First-principles data

| Compound | System | Method | Remark | Result |
|---|---|---|---|---|
| low-density amorphous InGaZnO$_4$ (5.24 g/cm³) | O atom (of a hydroxyl; neighbours Zn at 2.03 Å (which has 4 O), Zn at 2.08 Å (4 O), Zn at 2.10 Å (4 O); H at 0.966 Å; 0.97 Å from the defect) at interstitial H (charge +1; as a hydroxyl; nearest metals Zn at 2.7 Å, Zn at 2.7 Å, Zn at 2.7 Å, Zn at 3.5 Å and In at 3.8 Å), broadened by 1 eV, energy scale aligned to the experimental peak of ZnO | r²SCAN with a full core hole | such values missed their lab check; a learned potential made the glass | O K-edge onset energy (σ = 0.25 Mb) 533.71 eV; center of gravity of the O K-edge absorption from 528 to 548 eV 539.35 eV; energy of the 1st of 3 peaks in the oxygen K-edge X-ray absorption spectrum 536.4 eV; O K-edge NEXAFS peak energy (2nd peak out of 3) 542.1 eV; O K-edge XANES peak position (peak 3 of 3) 544.7 eV |
| amorphous In-Ga-Zn-O (In:Ga:Zn = 1:4:1) | O atom (neighbours Ga at 1.81 Å (which has 4 O), Zn at 1.88 Å (4 O), Zn at 2.05 Å (4 O); 2.63 Å from the defect) at an O vacancy (charge +2; the missing O was bonded to 2 In and 1 Ga; nearest metals In at 2.3 Å, Ga at 2.7 Å, In at 2.8 Å, Ga at 3.1 Å and Ga at 3.3 Å), broadened by 1 eV, energy scale aligned to the experimental peak of ZnO | r²SCAN with a full core hole | such values missed their lab check; a learned potential made the glass | O K-edge onset energy (σ = 0.25 Mb) 531.57 eV; center of gravity of the O K-edge absorption from 528 to 548 eV 538.57 eV; energy of the 1st of 4 peaks in the oxygen K-edge X-ray absorption spectrum 534.4 eV; O K-edge NEXAFS peak energy (2nd peak out of 4) 537.6 eV; O K-edge XANES peak position (peak 3 of 4) 544.1 eV; location of the 4th of 4 maxima in the O K-edge absorption cross-section 546.2 eV |